Br2 Cl4 K2 Rh1 in #139
functional: r2SCAN+rVV10
calculated total gap width in the non-metallic spin channel: 1.61 eV

Ba2 N2 Rh1 in #139
functional: r2SCAN
calculated total gap width in the non-metallic spin channel: 0.54 eV

Rb3K2US6 in C2/m
functional: r2SCAN+rVV10
calculated total gap width in the non-metallic spin channel: 1.54 eV

Ag1 O15 V6 in #2
functional: r2SCAN+U
calculated total gap width in the non-metallic spin channel: 1.85 eV

Ba1 Fe8 O24 Sr7 in #221
functional: r2SCAN+U
calculated total gap width in the non-metallic spin channel: 1.08 eV

O4 U1 Yb1 in #166
functional: r2SCAN+U
calculated total gap width in the non-metallic spin channel: 2.97 eV

Am1 Cl1 Cu6 O8 in #225
functional: r2SCAN
calculated total gap width in the non-metallic spin channel: 0.38 eV

Fe1 O6 Sr2 Zn1 in #225
functional: r2SCAN+U
calculated total gap width in the non-metallic spin channel: 0.39 eV

Ba1 Cu4 O4 in #125
functional: r2SCAN+U
calculated total gap width in the non-metallic spin channel: 2.24 eV

As1 Co1 O6 Rh1 in #163
functional: r2SCAN+U
calculated total gap width in the non-metallic spin channel: 2.99 eV

Na3Np3PuS8 in R-3m
functional: r2SCAN
calculated total gap width in the non-metallic spin channel: 3.33 eV

Eu3 Np1 O7 in #2
functional: r2SCAN
calculated total gap width in the non-metallic spin channel: 1.93 eV

Hf1 Se4 U1 in #12
functional: r2SCAN+rVV10
calculated total gap width in the non-metallic spin channel: 1.71 eV

Li6CrH8 in Fm-3m
functional: r2SCAN
calculated total gap width in the non-metallic spin channel: 3.66 eV

Cu1 Mn1 Np1 S4 in #74
functional: r2SCAN
calculated total gap width in the non-metallic spin channel: 1.31 eV

trivanadium heptaoxide (V3O7) in #139
functional: r2SCAN+U
calculated total gap width in the non-metallic spin channel: 2.18 eV

Ba3 Ir2 O9 Y1 in #164
functional: r2SCAN
calculated total gap width in the non-metallic spin channel: 1.95 eV

Sn1 Te6 Tl2 U2 in #12
functional: r2SCAN+rVV10
calculated total gap width in the non-metallic spin channel: 1.57 eV

F8 K1 Zr2 in #12
functional: r2SCAN
calculated total gap width in the non-metallic spin channel: 7.15 eV

Bi1 Mn2 O8 Pt1 in #65
functional: r2SCAN+U
calculated total gap width in the non-metallic spin channel: 0.58 eV

Bi3 O7 Tc1 in #4
functional: r2SCAN
calculated total gap width in the non-metallic spin channel: 1.26 eV

In3 Mg2 Mn1 S8 in #12
functional: r2SCAN
calculated total gap width in the non-metallic spin channel: 1.83 eV

Na3 Np2 Pa1 Se6 in #12
functional: r2SCAN+rVV10
calculated total gap width in the non-metallic spin channel: 2.90 eV

F8 Pu2 Rb1 in #12
functional: r2SCAN+U
calculated total gap width in the non-metallic spin channel: 6.07 eV